tetragonal TiAuGa2 (P4/mmm) by r2SCAN meta-GGA → states at the Fermi level 0.46 per eV per atom